Calculations on an isolated slab with 4 metal-atom layers built from bulk ferroelectric Pca21 HfO₂ in the (011) orientation (polar axis [001], positive face: F⁻ added, negative face: O → F, 1 each per 37 Å²) with PBEsol on r2SCAN+rVV10 geometries (remark: not checked against measurements) yield an E_surf (mean of both faces, relative to the crystal and free HF and H2O at 0 K) of 0.86 J m-2, a formation energy relative to bulk monoclinic P21/c and gas-phase HF and H₂O at 0 K of 558.6 meV per cation, a ΔE_bulk of the parent phase relative to the m-phase (P21/c) of 60.0 meV per cation, a ΔE per added surface charge pair vs. the bare slab (HF consumed, H₂O released, ΔE < 0 is favorable) of -4.109 eV and a difference in vacuum energy level, positively poled face minus negatively poled face of 1.77 eV.